Within r²SCAN, GdNaI₄ (space group P2/c) is found to have a V/N of 41.9 A^3/atom.

Within r²SCAN, CsBC7 (space group Pmmm) is found to have a V/N of 14.8 A^3/atom.

Within r²SCAN, Ti₉Zn₂Cd₂N₈ (space group P-3m1) is found to have a V/N of 11.4 A^3/atom.

Within r2SCAN+rVV10, TlLi₂CsSiO₄ (space group Ima2) is found to have a V/N of 14.5 A^3/atom.

Within PBEsol, Ta₈Ir₈Sr₃Ba₁₂KO₄₈ (space group F-43m) is found to have a V/N of 12.9 A^3/atom.

Within r²SCAN, Hf₃Sc₃Hg₂PbN₅ (space group P3m1) is found to have a V/N of 15.1 A^3/atom.

MgSmCsSe₃ (space group Cmcm) was studied in r²SCAN, where its V/N equals 32.9 A^3/atom.

Within r2SCAN+rVV10, Al₂Ga₂ZnMgTe₂Se₆ (space group C2) is found to have a V/N of 26.1 A^3/atom.